DFT results

## Hf2 Se8 Ta1 Ti1 [C2/m]
MS-B86bl results
remark: doubtful: it includes the strain energy of another functional's geometry
ΔH$_{f}$: -1.08 eV per atom

## Ru1 Si2 V2 [P4/mbm]
DFT-r2SCAN results
ΔH$_{f}$: -0.48 eV per atom

## Ca1 Mg2 S3 [P$\bar{3}$m1]
revTPSS results
remark: doubtful: it includes the strain energy of another functional's geometry
ΔH$_{f}$: -1.77 eV per atom

## Ge2 Hf1 Zr1 [Pmc2$_{1}$]
PET-OMAD-S (machine-learned potential) results
ΔH$_{f}$: -0.82 eV per atom

## Ir5Rh2Co7 [P3m1]
DFT-r2SCAN results
ΔH$_{f}$: 0.04 eV per atom

## C8 Mo1 Nb2 Ta5 [Pm]
PET-OMAD-S (machine-learned potential) results
ΔH$_{f}$: -0.26 eV per atom

## La3 Sb2 Sn1 [Immm]
DFT-PBEsol results
ΔH$_{f}$: -1.02 eV per atom

## Pt2 S1 Sn1 Te5 [Cm]
optB88-vdW results
remark: doubtful: it includes the strain energy of another functional's geometry
ΔH$_{f}$: -0.21 eV per atom

## Al3 Ta1 Ti2 [Cmmm]
DFT-HSE06 results
remark: doubtful: it includes the strain energy of another functional's geometry
ΔH$_{f}$: -0.41 eV per atom

## Cu1 In1 Sc1 [P6$_{3}$/mmc]
DFT-r2SCAN results
ΔH$_{f}$: -0.40 eV per atom

## B8 Ir3 Pt1 [Fmm2]
DFT-r2SCAN results
ΔH$_{f}$: -0.03 eV per atom

## Ge2 Mn3 [R$\bar{3}$m]
PET-OMat-S (machine-learned potential) results
ΔH$_{f}$: -0.14 eV per atom